DFT (r2SCAN) predicts that CaSrNF in R3m, rhombohedral has a V/N of 17.7 Å3/atom.